Simulation summary

Q: What does LDA on PBEsol geometries give for randomly placed As atoms on Ir sites in Ir [Fm-3m] (12.0 per 100 lattice sites)?
A: The electronic density of states at the Fermi energy, N(E<sub>F</sub>) is 0.94 states/(eV atom).